DFT results

| Crystal | Case | Method | Remark | Result |
|---|---|---|---|---|
| m-HfO2 (001) slab in vacuum (P21/c, 2 cation layers) | 2 O removed per 26 Å² of each surface, with 2 F added in place of each | LDA on r2SCAN+rVV10 geometries | not checked against measurements | surface energy (mean of both faces, relative to the crystal and free HF and H2O at 0 K) -1.0 J/m²; energy relative to the bulk monoclinic (P21/c) phase and free HF and H2O at 0 K -843.4 meV per cation; energy change from the bare film (per O replaced by 2 F, taking up HF and giving off H2O, negative if favorable) -2.627 eV; magnitude of the difference between its faces' vacuum levels 0.00 eV |
| freestanding (001)-oriented antipolar Pbca ZrO2 thin film with a thickness of 6 cation layers | indexed to lattice parameters 10.1, 5.3 and 5.1 Å, clean slab with relaxed in-plane lattice vectors, areas of the bulk-truncated slab | one-shot HSE06 on r2SCAN+rVV10 orbitals and geometries | not checked against measurements | surface energy (mean of both faces) 1.7 J/m²; energy relative to the bulk monoclinic (P21/c) phase 512.9 meV per cation; energy of the crystal that it was cut from relative to the bulk monoclinic (P21/c) phase 54.5 meV per cation |